Simulation summary

| compound | symmetry | theory | remark | energy of mixing from SiC2N4 and SnC2N4 in the Pn-3m structure [meV/atom] |
|---|---|---|---|---|
| SnSiC₄N₈ | P4̄3m | DFT (PBEsol) | doubtful: the cell and its end members may not have kept one structure | -0.685 |